DFT results

r²SCAN run on BaCo₂Si₂ [I4/mmm], (101) surface, 11.1 Å film finished: N(E) within ~0.2 eV of EF = 0.438 states/eV per atom
N12 run on SrNi₂Ga₂ [I4/mmm], (101) surface, 11.5 Å film finished: N(E) within ~0.2 eV of EF = 0.571 states/eV per atom
HSE run on FePt₂ [I4/mmm], (001) surface, 17.0 Å film finished: N(E) within ~0.2 eV of EF = 0.405 states/eV per atom, spin polarization near EF = -31.89 %, maximum local spin moment = 3.534 μ_B
GGA-PBEsol run on MnFe₂PtNi₂ [P4mm], (110) surface, 3.7 Å film (remark: not the ground state) finished: N(E) within ~0.2 eV of EF = 0.954 states/eV per atom, maximum local spin moment = 3.827 μ_B